First-principles data

[r²SCAN] PbZn2N2 (P2/m): average Pb-site bond length (16 nearest neighbors) = 3.067 Å